Computed values

tetragonal Ni2AgCu3 [P4/mmm] by PBEsol -> formation energy from the elements 0.1 eV atom⁻¹
trigonal ordered PbGe0.25Si1.75 [P3m1] by r²SCAN -> formation energy from the elements 0.3 eV atom⁻¹